MgZnS2 in P-4m2 was studied in HSE06, where its calculated band gap equals 3.76 eV.